1. gaseous ZnMe(O2CH), name: (formato)(methyl)zinc: G0W0@ωB97X-D3(BJ)//ωB97X-D3(BJ) (remark: not checked against measurements) negative of the energy of occupied level 8 relative to vacuum, counted from the highest, degenerate levels grouped 16.5 eV, negative of the energy of occupied level 9 relative to vacuum, counted from the highest, degenerate levels grouped 17.4 eV, negative of the energy of occupied level 10 relative to vacuum, counted from the highest, degenerate levels grouped 17.4 eV, negative of the energy of occupied level 11 relative to vacuum, counted from the highest, degenerate levels grouped 17.7 eV, negative of the energy of occupied level 12 relative to vacuum, counted from the highest, degenerate levels grouped 17.7 eV, negative of the energy of occupied level 13 relative to vacuum, counted from the highest, degenerate levels grouped 20.5 eV
2. gaseous GaClBr2, name: dibromochlorogallium: G0W0@ωB97X-D3(BJ)//ωB97X-D3(BJ) (remark: not checked against measurements) negative of the energy of occupied level 8 relative to vacuum, counted from the highest, degenerate levels grouped 15.9 eV, negative of the energy of occupied level 9 relative to vacuum, counted from the highest, degenerate levels grouped 24.4 eV, negative of the energy of occupied level 10 relative to vacuum, counted from the highest, degenerate levels grouped 24.6 eV, negative of the energy of occupied level 11 relative to vacuum, counted from the highest, degenerate levels grouped 25.4 eV, negative of the energy of occupied level 12 relative to vacuum, counted from the highest, degenerate levels grouped 28.3 eV, negative of the energy of occupied level 13 relative to vacuum, counted from the highest, degenerate levels grouped 28.3 eV